Simulation summary

Compound; Space group; Case; Functional; ΔE_f [eV]
Sr6YRh(BO3)6; R-3; neutral strontium vacancy, Sr-rich; r2SCAN meta-GGA; 8.63